First-principles data

r²SCAN predicts that WRuB [Pnma] has an intraband plasma frequency of 4.06 eV, a Fermi-surface rms average of v_F of 4.11 ×10⁵ m/s, a ρ·λ of 13.2 ×10⁻¹⁶ Ω m², a minimum plasma energy ħω_p of 2.47 eV, a largest intraband plasma frequency of 5.92 eV and a figure of merit ρλ along the optimal transport axis of 6.93 ×10⁻¹⁶ Ω m².
r²SCAN gives YAu3Al3 [P21/m] an intraband plasma frequency of 4.30 eV, a Fermi-surface rms average of v_F of 6.16 ×10⁵ m/s, a ρ·λ of 17.8 ×10⁻¹⁶ Ω m², a minimum plasma energy ħω_p of 2.94 eV, a largest intraband plasma frequency of 5.95 eV and a figure of merit ρλ along the optimal transport axis of 9.39 ×10⁻¹⁶ Ω m².
r²SCAN gives WPt4Cu [C2/m] an intraband plasma frequency of 5.94 eV, a Fermi-surface rms average of v_F of 6.19 ×10⁵ m/s, a ρ·λ of 9.12 ×10⁻¹⁶ Ω m², a minimum plasma energy ħω_p of 4.02 eV, a largest intraband plasma frequency of 7.98 eV and a figure of merit ρλ along the optimal transport axis of 5.25 ×10⁻¹⁶ Ω m².
r²SCAN gives CaPd3As2 [C2/m] an intraband plasma frequency of 2.66 eV, a Fermi-surface rms average of v_F of 3.50 ×10⁵ m/s, a ρ·λ of 26.1 ×10⁻¹⁶ Ω m², a minimum plasma energy ħω_p of 2.09 eV, a largest intraband plasma frequency of 3.25 eV and a figure of merit ρλ along the optimal transport axis of 18.9 ×10⁻¹⁶ Ω m².
r²SCAN+rVV10 gives CsSnI4 [Cmcm] an intraband plasma frequency of 1.61 eV, a Fermi-surface rms average of v_F of 4.20 ×10⁵ m/s, a ρ·λ of 89.2 ×10⁻¹⁶ Ω m², a minimum plasma energy ħω_p of 0.40 eV, a largest intraband plasma frequency of 2.24 eV and a figure of merit ρλ along the optimal transport axis of 44.7 ×10⁻¹⁶ Ω m².
r²SCAN predicts that MgZrZnIn [Pmmm] has an intraband plasma frequency of 4.34 eV, a Fermi-surface rms average of v_F of 6.32 ×10⁵ m/s, a ρ·λ of 17.8 ×10⁻¹⁶ Ω m², a minimum plasma energy ħω_p of 4.25 eV, a largest intraband plasma frequency of 4.41 eV and a figure of merit ρλ along the optimal transport axis of 16.6 ×10⁻¹⁶ Ω m².
r²SCAN predicts that Ca2Ni4ZnAs3 [P-4m2] has an intraband plasma frequency of 4.00 eV, a Fermi-surface rms average of v_F of 4.15 ×10⁵ m/s, a ρ·λ of 13.5 ×10⁻¹⁶ Ω m², a minimum plasma energy ħω_p of 3.32 eV, a largest intraband plasma frequency of 4.29 eV and a figure of merit ρλ along the optimal transport axis of 11.5 ×10⁻¹⁶ Ω m².
r²SCAN+rVV10 predicts that SbAs2Se6 [C2/c] has an intraband plasma frequency of 2.33 eV, a Fermi-surface rms average of v_F of 4.29 ×10⁵ m/s, a ρ·λ of 41.3 ×10⁻¹⁶ Ω m², a minimum plasma energy ħω_p of 1.37 eV, a largest intraband plasma frequency of 3.31 eV and a figure of merit ρλ along the optimal transport axis of 22.5 ×10⁻¹⁶ Ω m².
r²SCAN predicts that Pd5Ag6 [C2/m] has an intraband plasma frequency of 4.89 eV, a Fermi-surface rms average of v_F of 6.66 ×10⁵ m/s, a ρ·λ of 15.1 ×10⁻¹⁶ Ω m², a minimum plasma energy ħω_p of 4.43 eV, a largest intraband plasma frequency of 5.25 eV and a figure of merit ρλ along the optimal transport axis of 13.5 ×10⁻¹⁶ Ω m².
r²SCAN gives Ti3Pt2Ga4 [C2/m] an intraband plasma frequency of 2.19 eV, a Fermi-surface rms average of v_F of 2.89 ×10⁵ m/s, a ρ·λ of 33.3 ×10⁻¹⁶ Ω m², a minimum plasma energy ħω_p of 2.08 eV, a largest intraband plasma frequency of 2.36 eV and a figure of merit ρλ along the optimal transport axis of 28.9 ×10⁻¹⁶ Ω m².
r²SCAN+rVV10 predicts that FeNbTe2 [Pmna] has an intraband plasma frequency of 2.01 eV, a Fermi-surface rms average of v_F of 3.15 ×10⁵ m/s, a ρ·λ of 40.0 ×10⁻¹⁶ Ω m², a minimum plasma energy ħω_p of 1.25 eV, a largest intraband plasma frequency of 2.65 eV and a figure of merit ρλ along the optimal transport axis of 23.9 ×10⁻¹⁶ Ω m².
r²SCAN gives Ti2W [P-3m1] an intraband plasma frequency of 4.52 eV, a Fermi-surface rms average of v_F of 3.57 ×10⁵ m/s, a ρ·λ of 9.65 ×10⁻¹⁶ Ω m², a minimum plasma energy ħω_p of 4.06 eV, a largest intraband plasma frequency of 5.32 eV and a figure of merit ρλ along the optimal transport axis of 7.98 ×10⁻¹⁶ Ω m².
r²SCAN predicts that Ti2VC2 [C2/m] has an intraband plasma frequency of 2.60 eV, a Fermi-surface rms average of v_F of 2.84 ×10⁵ m/s, a ρ·λ of 22.0 ×10⁻¹⁶ Ω m², a minimum plasma energy ħω_p of 2.07 eV, a largest intraband plasma frequency of 3.13 eV and a figure of merit ρλ along the optimal transport axis of 17.8 ×10⁻¹⁶ Ω m².
r²SCAN predicts that ScZr4P5 [I4/mmm] has an intraband plasma frequency of 5.69 eV, a Fermi-surface rms average of v_F of 7.40 ×10⁵ m/s, a ρ·λ of 11.9 ×10⁻¹⁶ Ω m², a minimum plasma energy ħω_p of 5.21 eV, a largest intraband plasma frequency of 5.91 eV and a figure of merit ρλ along the optimal transport axis of 10.7 ×10⁻¹⁶ Ω m².
r²SCAN predicts that ZrCu2Zn9 [P6/mmm] has an intraband plasma frequency of 5.55 eV, a Fermi-surface rms average of v_F of 8.18 ×10⁵ m/s, a ρ·λ of 14.6 ×10⁻¹⁶ Ω m², a minimum plasma energy ħω_p of 4.60 eV, a largest intraband plasma frequency of 7.09 eV and a figure of merit ρλ along the optimal transport axis of 9.76 ×10⁻¹⁶ Ω m².
r²SCAN gives LaNiRhSnP [P4/nmm] an intraband plasma frequency of 3.46 eV, a Fermi-surface rms average of v_F of 3.77 ×10⁵ m/s, a ρ·λ of 17.9 ×10⁻¹⁶ Ω m², a minimum plasma energy ħω_p of 3.43 eV, a largest intraband plasma frequency of 3.52 eV and a figure of merit ρλ along the optimal transport axis of 17.5 ×10⁻¹⁶ Ω m².
r²SCAN predicts that MgNi2H3 [Cmce] has an intraband plasma frequency of 4.02 eV, a Fermi-surface rms average of v_F of 5.07 ×10⁵ m/s, a ρ·λ of 16.2 ×10⁻¹⁶ Ω m², a minimum plasma energy ħω_p of 3.36 eV, a largest intraband plasma frequency of 4.49 eV and a figure of merit ρλ along the optimal transport axis of 13.5 ×10⁻¹⁶ Ω m².
r²SCAN gives Ti5FeRu4 [P4/mmm] an intraband plasma frequency of 3.42 eV, a Fermi-surface rms average of v_F of 5.02 ×10⁵ m/s, a ρ·λ of 22.6 ×10⁻¹⁶ Ω m², a minimum plasma energy ħω_p of 2.44 eV, a largest intraband plasma frequency of 3.81 eV and a figure of merit ρλ along the optimal transport axis of 18.7 ×10⁻¹⁶ Ω m².
r²SCAN gives WCoRu [Ima2] an intraband plasma frequency of 3.43 eV, a Fermi-surface rms average of v_F of 2.74 ×10⁵ m/s, a ρ·λ of 12.5 ×10⁻¹⁶ Ω m², a minimum plasma energy ħω_p of 2.80 eV, a largest intraband plasma frequency of 4.15 eV and a figure of merit ρλ along the optimal transport axis of 8.74 ×10⁻¹⁶ Ω m².
r²SCAN predicts that Sc4GeSe3 [Cmmm] has an intraband plasma frequency of 4.07 eV, a Fermi-surface rms average of v_F of 5.61 ×10⁵ m/s, a ρ·λ of 17.4 ×10⁻¹⁶ Ω m², a minimum plasma energy ħω_p of 4.01 eV, a largest intraband plasma frequency of 4.13 eV and a figure of merit ρλ along the optimal transport axis of 17.3 ×10⁻¹⁶ Ω m².
r²SCAN gives Y3RhSi3 [C2/m] an intraband plasma frequency of 2.21 eV, a Fermi-surface rms average of v_F of 2.72 ×10⁵ m/s, a ρ·λ of 29.0 ×10⁻¹⁶ Ω m², a minimum plasma energy ħω_p of 1.91 eV, a largest intraband plasma frequency of 2.52 eV and a figure of merit ρλ along the optimal transport axis of 22.1 ×10⁻¹⁶ Ω m².
r²SCAN gives Ti6BP2 [P-62m] an intraband plasma frequency of 2.26 eV, a Fermi-surface rms average of v_F of 3.17 ×10⁵ m/s, a ρ·λ of 31.4 ×10⁻¹⁶ Ω m², a minimum plasma energy ħω_p of 1.38 eV, a largest intraband plasma frequency of 3.40 eV and a figure of merit ρλ along the optimal transport axis of 14.4 ×10⁻¹⁶ Ω m².
r²SCAN predicts that MoCr2Ga [P4_2/mmc] has an intraband plasma frequency of 3.43 eV, a Fermi-surface rms average of v_F of 3.51 ×10⁵ m/s, a ρ·λ of 16.5 ×10⁻¹⁶ Ω m², a minimum plasma energy ħω_p of 2.66 eV, a largest intraband plasma frequency of 4.61 eV and a figure of merit ρλ along the optimal transport axis of 10.2 ×10⁻¹⁶ Ω m².
r²SCAN predicts that ScNi6Zn6 [Immm] has an intraband plasma frequency of 4.02 eV, a Fermi-surface rms average of v_F of 4.11 ×10⁵ m/s, a ρ·λ of 13.6 ×10⁻¹⁶ Ω m², a minimum plasma energy ħω_p of 2.94 eV, a largest intraband plasma frequency of 5.41 eV and a figure of merit ρλ along the optimal transport axis of 8.20 ×10⁻¹⁶ Ω m².